At the PBEsol on HSE06 geometries level, the model's 3 O atoms bonded to one C and one Si in the amorphous SiO2 in a stack of SiO2 on the polar planes of SiC (4H polytype, model 4) (remark: atoms' shifts narrowly missed their lab check; one small model of the interface) shows a site-averaged O 1s XPS binding energy shift from the mean peak position inside the amorphous SiO2 (initial-state approximation) of 0.59 eV, a lowest value of the initial-state O 1s core-level shift (CLS) with the mean line inside the a-SiO2 layer taken as zero of 0.56 eV and a maximum initial-state O 1s binding energy minus the corresponding average inside the amorphous SiO2 of 0.64 eV.
According to r2SCAN, the 14 O atoms (those within 4 Å of the defect) at an O vacancy holding one H (charge +1; as H on metal; the missing O was bonded to 2 Ga and 2 Zn; nearest metals Zn at 1.7 Å, Ga at 1.7 Å, Ga at 2.3 Å, Zn at 2.6 Å and Zn at 3.6 Å) in amorphous InGaZnO4 (remark: not checked against measurements; a learned potential made the glass; without the cell's charged background, about 0.2 eV higher per unit of positive charge) has an initial-state ⟨EB(defect) − EB(no defect)⟩ for the O 1s level of the same atoms of -0.04 eV.